DFT results

| Compound | Symmetry | System | Functional | Result | experimental value |
|---|---|---|---|---|---|
| PdNi2Se2 | C2/m | Pt substituting for Ni, 1 in 16 | HSE06 | density of states within about 0.4 eV of the Fermi level 0.489 states/eV per atom | - |
| tetragonal Cu$_{3}$PdLa$_{2}$Ge$_{4}$ | P$\bar{4}$m2, no. 115 | - | r²SCAN | density of states within about 0.4 eV of the Fermi level 0.406 states/eV per atom | - |
| orthorhombic Ba$_{2}$F$_{5}$ | Ibam, no. 72 | chlorine-on-fluorine substitution (site 2 of 3), 5% Cl doping | GGA-PBEsol | density of states within about 0.4 eV of the Fermi level 0.553 states/eV per atom | - |
| triclinic Ti$_{2}$Hf$_{5}$C$_{7}$ | P$\bar{1}$, no. 2 | - | GGA-PBEsol | density of states within about 0.4 eV of the Fermi level 0.157 states/eV per atom | - |
| D022 Al$_{3}$V | - | silicon-on-vanadium substitution, 1 in every 9 substituted | r²SCAN | density of states within about 0.4 eV of the Fermi level 0.396 states/eV per atom | - |
| Y5Ge3C | P63/mcm | As substituting for Ge, 1 in 12 | r²SCAN | density of states within about 0.4 eV of the Fermi level 0.453 states/eV per atom | - |
| trigonal PtZrSe$_{2}$Te$_{2}$ | P3m1, no. 156 | - | OFR2 | density of states within about 0.4 eV of the Fermi level 0.329 states/eV per atom | - |
| cubic GaRhV$_{6}$ | Pm$\bar{3}$, no. 200 | gold-on-rhodium substitution, 1 in every 4 substituted | optB88-vdW | density of states within about 0.4 eV of the Fermi level 1.212 states/eV per atom | - |
| trigonal V$_{3}$Sr$_{2}$BaO$_{9}$ | P$\bar{3}$m1, no. 164 | - | HSE06 | density of states within about 0.4 eV of the Fermi level 0.278 states/eV per atom | - |
| Ca2MgPt4Ge3 | C222 | - | vdW-DF2 | density of states within about 0.4 eV of the Fermi level 0.504 states/eV per atom | - |
| LaCoIn5 | P4/mmm | neutral In-on-Co antisite, 28-atom cell | HSEsol | density of states within about 0.4 eV of the Fermi level 0.379 states/eV per atom | - |
| trigonal MoTa$_{5}$N$_{6}$ | P31m, no. 157 | - | HISS | density of states within about 0.4 eV of the Fermi level 0.196 states/eV per atom | - |
| monoclinic Zr$_{8}$NO$_{3}$ | C2/m, no. 12 | neutral vacant zirconium site (site 2 of 3), 36 atoms per supercell | GGA-PBEsol | density of states within about 0.4 eV of the Fermi level 0.593 states/eV per atom | - |
| Ag3Cu2 | R-3m | - | SG4 | density of states within about 0.4 eV of the Fermi level 0.285 states/eV per atom | - |
| tetragonal Pb$_{2}$Pt | I4/mcm, no. 140 | arsenic-on-lead substitution, 1 in every 16 substituted | WC | density of states within about 0.4 eV of the Fermi level 0.492 states/eV per atom | - |
| tetragonal Sn$_{3}$Pd$_{12}$W | P4/mmm, no. 123 | neutral tungsten-on-palladium antisite defect (site 1 of 5), 32 atoms per supercell | r²SCAN | density of states within about 0.4 eV of the Fermi level 0.505 states/eV per atom | - |
| tetragonal Ni$_{3}$B | I$\bar{4}$, no. 82 | - | r²SCAN | density of states within about 0.4 eV of the Fermi level 0.829 states/eV per atom | - |
| rhombohedral ZnGeH$_{6}$ | R$\bar{3}$, no. 148 | antimony-on-zinc substitution, 1 in every 4 substituted | MS-B86bl | density of states within about 0.4 eV of the Fermi level 0.102 states/eV per atom | - |
| tetragonal GaMnGe | P4/nmm, no. 129 | - | r²SCAN | density of states within about 0.4 eV of the Fermi level 0.455 states/eV per atom; spin polarisation near the Fermi level -21.29 %; largest spin moment on one atom 3.369 μB | ordered moment 1.66 μB (Cu2Sb type, for Mn, M(I) site) |
| tetragonal Rh$_{4}$CaAs$_{3}$ | P4/mmm, no. 123 | germanium-on-arsenic substitution (8-fold site), 1 in every 12 substituted | SCAN+rVV10 | density of states within about 0.4 eV of the Fermi level 0.384 states/eV per atom | - |
| YSi2 | P6/mmm | Na substituting for Si, 2.78% Na | r²SCAN | density of states within about 0.4 eV of the Fermi level 0.491 states/eV per atom | - |
| CaLa2SnN | P2/m | - | r²SCAN+rVV10 | density of states within about 0.4 eV of the Fermi level 0.451 states/eV per atom | - |
| Y5Se5S2 | C2/m | Te substituting for S, 1 in 6 | GGA-PBEsol | density of states within about 0.4 eV of the Fermi level 0.212 states/eV per atom | - |
| L10 AuCu | P4/mmm | Ag substituting for Au, 6.25% Ag | LDA | density of states within about 0.4 eV of the Fermi level 0.266 states/eV per atom | - |
| A15 Fe | Pm-3n | - | GGA-PBEsol | density of states within about 0.4 eV of the Fermi level 1.360 states/eV per atom; spin polarisation near the Fermi level 42.06 %; largest spin moment on one atom 2.133 μB | Fe (fcc, Fm-3m): ordered moment 0.7 μB (for Fe, metastable fcc phase) |
| Ta7Mo | P4/mmm | - | HSE06 | density of states within about 0.4 eV of the Fermi level 0.991 states/eV per atom | - |
| CoNi2Sn4 | R-3m | Fe substituting for Ni, 1 in 8 | GGA-PBEsol | density of states within about 0.4 eV of the Fermi level 0.605 states/eV per atom; spin polarisation near the Fermi level -4.74 %; largest spin moment on one atom 1.610 μB | - |
| orthorhombic SnIn$_{2}$Ba$_{5}$ | Fmmm, no. 69 | arsenic-on-tin substitution, 1 in every 4 substituted | r²SCAN+SOC | density of states within about 0.4 eV of the Fermi level 0.933 states/eV per atom | - |
| Ir2RhPt12 | I4/m | - | vdW-DF | density of states within about 0.4 eV of the Fermi level 1.493 states/eV per atom | - |
| orthorhombic Al$_{3}$Ni | Pmmm, no. 47 | - | LAK | density of states within about 0.4 eV of the Fermi level 0.361 states/eV per atom | - |
| V3Mo3Si2 | R32 | - | BEEF-vdW | density of states within about 0.4 eV of the Fermi level 0.543 states/eV per atom | - |
| cubic WTa$_{6}$Ti | Pm$\bar{3}$, no. 200 | - | rev-vdW-DF2 | density of states within about 0.4 eV of the Fermi level 1.038 states/eV per atom | - |